Simulation summary

crystal	case	theory	remark	result
bare cubic TaN(100), distorted	surface Ta atom (bonded to 5 N, and to 2 C of the adsorbate; 0.6 Å below the adsorbate-free surface's top heavy atom) beside intact adsorbed thiophene, coverage 0.65 per nm²	r²SCAN ΔSCF on r²SCAN+rVV10 geometries	its lab check passed, but had no case like this; the thin slab distorts; the surface is metastable, as it has a lower form; the slab is probably too thin, so it may be 0.4 eV off; its calibration, in a metal, may not carry over	Ta 4f7/2 binding energy (referenced to the Fermi level, calibrated to one measured line) 23.93 eV
bare Ta(110) surface	surface Ta atom (bonded to 10 Ta, and to O and C of the adsorbate; 0.1 Å above the adsorbate-free surface's top heavy atom; one of 5 alike) beside the adsorbed product of the step Mo(CO)6 → Mo(CO)5* + CO*, 0.81 nm⁻² coverage	r²SCAN ΔSCF on r²SCAN+rVV10 geometries	its lab check passed, but had no case like this; the product may have lower forms	Ta 4f7/2 binding energy (referenced to the Fermi level, calibrated to one measured line) 22.29 eV; Ta 4f7/2 relative binding energy (substrate line set to zero) 0.73 eV; initial-state contribution to the Ta 4f7/2 core-level shift relative to the substrate peak 0.78 eV; Ta 4f7/2 core-level shift from the substrate line (final-state part only) -0.05 eV
H-terminated Ge(100)-(2×1) (one H per dimer atom)	Ta atom (in C8H24N4Ta; bonded to 4 N, and to Ge of the surface) of the adsorbed product of the step Ge-H* + Ta(NMe2)5 → Ge-Ta(NMe2)4* + HNMe2, 0.78 nm⁻² coverage	HSE06 ΔSCF on r²SCAN+rVV10 geometries	its lab check passed, but had no case like this; its calibration, in a metal, may not carry over; the product may have lower forms; less sure, as electrons probably drifted into a level that the hole pulls down; less sure for a transition metal in a compound	BE(Ta 4f7/2) relative to E<sub>vac</sub> of the surface prior to adsorption (single-line experimental calibration) 29.69 eV